| compound | symmetry | system | method | remark | result | lab value |
|---|---|---|---|---|---|---|
| BaGa2B2O7 | Cmcm | -4.5% biaxial (001) strain at constant perpendicular cell length | DFT-PBEsol | - | theoretical band gap 4.31 eV | - |
| V2CSb | P6_3/mmc | +4.5% biaxial (0001) strain at constant perpendicular cell length | v2-sregTM | - | DOS within ~0.2 eV of EF 0.943 states/eV per atom | - |
| C9H5N | P-1 | 1 GPa | r²SCAN+D3(BJ) | - | wavenumber of the lowest-lying optical phonon at the Brillouin zone centre (negative if imaginary) 34.34 cm⁻¹ | - |
| Fe4Ir2GaGe | P-4m2 | - | PET-OMat-S (machine-learned potential) | - | cell volume per atom 13.1 A^3/atom | - |
| MgMnF6 | Fm-3m | up-up-down-down magnetic structure | DFT-r2SCAN | - | theoretical band gap 3.32 eV | - |
| Ag2HgGeSeTe3 | Cm | Cm order with 50% unlike pairs | DFT (LDA) | - | DOS within ~0.4 eV of EF 0.187 states/eV per atom | - |
| FePt | Pm-3m | - | WC | not the ground state | DOS within ~0.2 eV of EF 1.363 states/eV per atom; average vF 3.230 10⁵ m/s; spin polarisation near the Fermi level -80.54 %; maximum site-projected spin moment 2.964 Bohr magnetons | FePt (CuAuI type, P4/mmm): ordered moment = 2.8 μB (for Fe, 300 K, ordered, moment parallel to c, neutron diffraction) |
| ordered In0.5Al0.5S | Cm | - | sX-LDA | - | theoretical band gap 0.93 eV | - |
| LaHI2 | P6_3/mmc | - | rev-vdW-DF2+SOC | - | harmonic mean of the directional hole effective masses 2.918 m₀ | - |
| ZrTaReMoS8 | Pmm2 | - | r²SCAN+D3(BJ) | - | calculated density 5.873 g/cm³; average nearest-neighbor distance 2.422 angstrom; lattice constant a 3.276 angstrom; cell parameter along the b axis 12.22 angstrom; c 5.727 angstrom; avg. NN distance at the Re site (6 neighbors) 2.396 angstrom | - |
| ordered MgSe0.125Te0.875 | Fmm2 | - | WC | - | me* 0.17 m₀ | - |
| BaK2GeSSe3 | P1 | - | LAK | - | harmonic mean of the directional hole effective masses 1.535 m₀ | - |